With HSE06, we obtain for Sr4Zn2Sb3P (space group Cm) an average distance d$_{avg}$ from Sb to the 2 nearest atoms of 2.763 angstrom and an average distance d$_{avg}$ from P to the 2 nearest atoms of 2.477 angstrom.

With r2SCAN, we obtain for AlAs$_2$B$_4$P$_2$Sb (space group Imm2) an average distance d$_{avg}$ from Sb to the 2 nearest atoms of 2.391 angstrom.